Compound & Space group & Method & ΔEf [eV atom⁻¹] \\
\hline
Rb3La2CeTe6 & C2/m & r2SCAN+rVV10 & -1.7 \\